DFT results

Crystal & Symmetry & Case & Theory & Remark & Result \\
\hline
InP & - & gallium substituting for phosphorus (Ga$_{P}$), spin-polarized, total moment 0 μB at charge state +4 and 1 μB at charge state +3, not the lowest-energy structure but a metastable one at charge state +3 & HSE06 + one-dimensional multiphonon theory & it has rearranged away from the named sites; one charge is never the lowest (negative U); such values missed their lab check badly, and real capture can be far faster & direct MPE hole capture cross section at 300 K (initial charge +3) 2.5e-18 cm²; direct MPE hole capture cross section at 150 K (initial charge +3) 4.1e-19 cm²; direct MPE hole capture cross section at 450 K (initial charge +3) 5.2e-18 cm²; direct multiphonon hole capture coefficient at 300 K for the defect in charge state +3 3.5e-11 cm³/s; local Arrhenius activation energy of the cross-section for capturing a hole at charge +3, near 300 K 0.05 eV \\
monoclinic HfO$_2$ & - & titanium at an interstitial site (Ti$_{i}$), M$_{tot}$ = 0 μ_B at q = +4, M$_{tot}$ = 1 μ_B at q = +3 & r2SCAN + one-dimensional multiphonon theory with HSE06 coupling & from an extrapolated curve; other routes probably dominate; such values missed their lab check badly, and real capture can be far faster & electron capture cross-section σ$_n$ at 300 K via direct multiphonon emission, defect charge q = +4 before capture 4e-21 cm² \\
4H-SiC & - & silver substituting for silicon (Ag$_{Si}$), Si_h site, net magnetic moment 2 μB when the charge is +1 and 3 μB when it is 0 & HSE06 + one-dimensional multiphonon theory & such values missed their lab check badly, and real capture can be far faster & direct MPE hole capture cross section at 300 K (initial charge 0) 6.9e-15 cm²; direct MPE hole capture cross section at 150 K (initial charge 0) 9.2e-15 cm²; direct MPE hole capture cross section at 450 K (initial charge 0) 5.9e-15 cm²; direct multiphonon hole capture coefficient at 300 K for the defect in charge state 0 6.3e-08 cm³/s; local Arrhenius activation energy of the cross-section for capturing a hole at charge 0, near 300 K -0.01 eV \\
monoclinic ZrO$_2$ & P2$_1$/c & sulfur substituting for oxygen (S$_{O}$), O sublattice position coordinated by 3 Zr atoms, mean separation 2.09 Å, total spin magnetization 1 μB (charge state +3), 0 μB (charge state +2), metastable state of the +2 defect & HSE06 + one-dimensional multiphonon theory & it has rearranged away from the named sites; one charge is never the lowest (negative U); the host also self-traps holes; the repulsion is overstated; such values missed their lab check badly, and real capture can be far faster & direct MPE hole capture cross section at 300 K (initial charge +2) 2e-19 cm²; direct MPE hole capture cross section at 150 K (initial charge +2) 9.2e-21 cm²; direct MPE hole capture cross section at 450 K (initial charge +2) 7.9e-19 cm²; direct multiphonon hole capture coefficient at 300 K for the defect in charge state +2 1.3e-12 cm³/s; local Arrhenius activation energy of the cross-section for capturing a hole at charge +2, near 300 K 0.10 eV \\
α-Al$_2$O$_3$ & R$\bar{3}$c & antimony substituting for aluminum (Sb$_{Al}$), spin-polarized, total moment 1 μB at charge state -3 and 0 μB at charge state -4, not the lowest-energy structure but a metastable one at charge state -3 & DD-r2SCAN + one-dimensional multiphonon theory with HSE06 coupling & one charge is never the lowest (negative U); an unsure charge correction; the carrier changes its orbital on the way; the repulsion is overstated; depends on where the coupling is taken; such values missed their lab check badly, and real capture can be far faster & electron capture cross-section σ$_n$ at 300 K via direct multiphonon emission, defect charge q = -3 before capture 3e-23 cm² \\
monoclinic InGaZnO$_4$ & P2/m & fluorine at an interstitial site (F$_{i}$), cation-ordered cell, M = 3 μB at charge +2, M = 2 μB at charge +1, metastable structure in charge state +1 & HSE06 + one-dimensional multiphonon theory & the same atoms are lower as another defect; the carrier changes its orbital on the way; such values missed their lab check badly, and real capture can be far faster & direct MPE hole capture cross section at 300 K (initial charge +1) 5.8e-22 cm²; direct MPE hole capture cross section at 450 K (initial charge +1) 1.9e-20 cm²; direct multiphonon hole capture coefficient at 300 K for the defect in charge state +1 4.7e-15 cm³/s; local Arrhenius activation energy of the cross-section for capturing a hole at charge +1, near 300 K 0.26 eV \\
GaAs & - & ruthenium substituting for gallium (Ru$_{Ga}$), M$_{tot}$ = 0 μ_B at q = +1, M$_{tot}$ = 1 μ_B at q = 0 & HSE06 + one-dimensional multiphonon theory & from an extrapolated curve; other routes probably dominate; such values missed their lab check badly, and real capture can be far faster & electron capture cross-section σ$_n$ at 300 K via direct multiphonon emission, defect charge q = +1 before capture 1.9e-21 cm²; electron capture cross-section σ$_n$ at 150 K via direct multiphonon emission, defect charge q = +1 before capture 1.8e-24 cm²; electron capture cross-section σ$_n$ at 450 K via direct multiphonon emission, defect charge q = +1 before capture 7.6e-20 cm²; electron capture coefficient C$_n$ at 300 K by direct multiphonon capture, initial charge state +1 8.9e-14 cm³/s; E$_a$ of the electron capture cross section around 300 K, defect initially in charge state +1 0.26 eV \\
cubic C & Fd$\bar{3}$m & lattice vacancy (v$_{C}$), M$_{tot}$ = 1 μ_B at q = +1, M$_{tot}$ = 0 μ_B at q = 0 & HISS + one-dimensional multiphonon theory with HSE06 coupling & the spin is unsure; may be a broken-symmetry spin state; other routes probably dominate; such values missed their lab check badly, and real capture can be far faster & direct MPE hole capture cross section at 300 K (initial charge 0) 4.9e-18 cm² \\
GaN & - & nitrogen on the gallium site (N$_{Ga}$), M$_{tot}$ = 1 μ_B at q = +1, M$_{tot}$ = 0 μ_B at q = 0 & HSE06 + one-dimensional multiphonon theory & other routes probably dominate; depends on where the coupling is taken; such values missed their lab check badly, and real capture can be far faster & electron capture cross-section σ$_n$ at 300 K via direct multiphonon emission, defect charge q = +1 before capture 9.8e-19 cm²; electron capture cross-section σ$_n$ at 150 K via direct multiphonon emission, defect charge q = +1 before capture 8.9e-19 cm²; electron capture cross-section σ$_n$ at 450 K via direct multiphonon emission, defect charge q = +1 before capture 1.6e-18 cm²; electron capture coefficient C$_n$ at 300 K by direct multiphonon capture, initial charge state +1 2.6e-11 cm³/s; E$_a$ of the electron capture cross section around 300 K, defect initially in charge state +1 0.02 eV \\
α-quartz SiO$_2$ & P3$_2$21 & fluorine substituting for oxygen (F$_{O}$), M$_{tot}$ = 0 μ_B at q = +1, M$_{tot}$ = 1 μ_B at q = 0 & DD-r2SCAN + one-dimensional multiphonon theory with HSE06 coupling & one charge is never the lowest (negative U); one vibration describes it poorly; from an extrapolated curve; other routes probably dominate; near or past the s-wave limit, so it only shows fast capture; such values missed their lab check badly, and real capture can be far faster & electron capture cross-section σ$_n$ at 300 K via direct multiphonon emission, defect charge q = +1 before capture 1.8e-13 cm² \\
Si & - & complex formed by a lattice vacancy and nitrogen on a lattice site (v$_{Si}$–N$_{Si}$), M$_{tot}$ = 0 μ_B at q = +1, M$_{tot}$ = 1 μ_B at q = 0 & HSE06 + one-dimensional multiphonon theory & from an extrapolated curve; such values missed their lab check badly, and real capture can be far faster & direct MPE hole capture cross section at 300 K (initial charge 0) 2.1e-14 cm²; direct MPE hole capture cross section at 150 K (initial charge 0) 3.1e-14 cm²; direct MPE hole capture cross section at 450 K (initial charge 0) 1.5e-14 cm²; direct multiphonon hole capture coefficient at 300 K for the defect in charge state 0 3.2e-07 cm³/s; local Arrhenius activation energy of the cross-section for capturing a hole at charge 0, near 300 K -0.02 eV \\
beta-Si$_3$N$_4$ & - & nitrogen on the silicon site (N$_{Si}$), spin-polarized, total moment 1 μB at charge state 0 and 0 μB at charge state -1, not the lowest-energy structure but a metastable one at charge state -1 & HISS + one-dimensional multiphonon theory with HSE06 coupling & from an extrapolated curve; other routes probably dominate; depends on where the coupling is taken; such values missed their lab check badly, and real capture can be far faster & direct MPE hole capture cross section at 300 K (initial charge -1) 1.6e-21 cm² \\
AlN & - & silicon substituting for nitrogen (Si$_{N}$), M$_{tot}$ = 2 μ_B at q = +1, M$_{tot}$ = 1 μ_B at q = 0 & r2SCAN + one-dimensional multiphonon theory with HSE06 coupling & from an extrapolated curve; other routes probably dominate; depends on where the coupling is taken; such values missed their lab check badly, and real capture can be far faster & direct MPE hole capture cross section at 300 K (initial charge 0) 2.3e-19 cm² \\
zinc-blende SiGe & F-43m & vacancy of Ge next to interstitial F, an ordered alloy, net spin 2 μB at charge -1 and 1 μB at charge -2 & r2SCAN + one-dimensional multiphonon theory with HSE06 coupling & the spin is unsure; one charge would lose its carrier to a band; such values missed their lab check badly, and real capture can be far faster & electron capture cross-section σ$_n$ at 300 K via direct multiphonon emission, defect charge q = -1 before capture 3.8e-18 cm² \\
Ge & - & platinum on a lattice site (Pt$_{Ge}$), M$_{tot}$ = 1 μ_B at q = -1, M$_{tot}$ = 0 μ_B at q = -2 & HSE06 + one-dimensional multiphonon theory & the spin is unsure; the carrier changes its orbital on the way; such values missed their lab check badly, and real capture can be far faster & electron capture cross-section σ$_n$ at 300 K via direct multiphonon emission, defect charge q = -1 before capture 1.2e-16 cm²; electron capture cross-section σ$_n$ at 150 K via direct multiphonon emission, defect charge q = -1 before capture 1.1e-16 cm²; electron capture cross-section σ$_n$ at 450 K via direct multiphonon emission, defect charge q = -1 before capture 1.1e-16 cm²; electron capture coefficient C$_n$ at 300 K by direct multiphonon capture, initial charge state -1 3e-09 cm³/s; E$_a$ of the electron capture cross section around 300 K, defect initially in charge state -1 0.00 eV \\
zincite (ZnO) & - & substitutional K impurity at the Zn site, spin state with total moment 1 μB for defect charge 0 and 0 μB for defect charge -1 & DD-r2SCAN + one-dimensional multiphonon theory with HSE06 coupling & from an extrapolated curve; near or past the s-wave limit, so it only shows fast capture; such values missed their lab check badly, and real capture can be far faster & direct MPE hole capture cross section at 300 K (initial charge -1) 5.5e-13 cm² \\
beta-Ga$_2$O$_3$ & - & tungsten substituting for gallium (W$_{Ga}$), Ga site with 6 O ligands, mean bond length 2.00 Å, net spin moment 0 μB when the charge is +3 and 1 μB when it is +2 & DD-r2SCAN + one-dimensional multiphonon theory with HSE06 coupling & from an extrapolated curve; other routes probably dominate; depends on where the coupling is taken; such values missed their lab check badly, and real capture can be far faster & electron capture cross-section σ$_n$ at 300 K via direct multiphonon emission, defect charge q = +3 before capture 4.1e-21 cm² \\
monoclinic ordered Hf$_{0.5}$Zr$_{0.5}$O$_2$ & Pc & tungsten substituting for hafnium (W$_{Hf}$), M$_{tot}$ = 2 μ_B at q = 0, M$_{tot}$ = 3 μ_B at q = -1 & HISS + one-dimensional multiphonon theory with HSE06 coupling & from an extrapolated curve; such values missed their lab check badly, and real capture can be far faster & electron capture cross-section σ$_n$ at 300 K via direct multiphonon emission, defect charge q = 0 before capture 3.9e-16 cm² \\